Simulation summary

According to PBE, a neutral N interstitial defect (N_i) in NbTaTiC3 (P3m1, no. 156) (24-site supercell) has a near-Fermi-level density of states (DOS, window half-width ≈ 0.4 eV) of 0.309 states/eV per atom.
According to r²SCAN, NbTaO5 (Pmc21, no. 26) has a volume per atom of 12.4 Å^3/atom.
According to HSE06, SnSiO4 (Pmn21) has a calculated Eg of 3.84 eV.
At the PBEsol level, neutral Ga on the Al site (Ga_Al) (site 1 of 3) in ordered Ga0.25Al0.75N (P3m1, no. 156) (+3% biaxial (0001) strain, 32-atom supercell, elemental reference states) shows an E_form of 1.74 eV.
At the r2SCAN+D4 level, a substitutional Br impurity at the Se site (Br_Se) (next to 3 Bi) in a sheet of Bi3SbSe3Te3 (site fraction 1/6) (remark: doubtful) shows a total magnetic moment per cell of 0.333 μ_B and a maximum site-projected spin moment of 0.026 μ_B.
According to PBE, the (11-20) surface plane of ordered Sn0.25Si0.25Ge0.5 (R3m, no. 160) (4.1 Å thick hydrogen-passivated film) has an electron affinity of 2.92 eV.
At the PBEsol level, Bi2NiPd (P-3m1, no. 164) shows a volume per atom of 20.9 Å^3/atom.
At the LDA level, a neutral Se-site vacancy (V_Se) (next to 3 In) in ordered In0.75Ga0.25Te0.5Se0.5 (P3m1, no. 156) (32-site supercell) shows a calculated gap between the highest occupied and lowest unoccupied levels of 0.110 eV.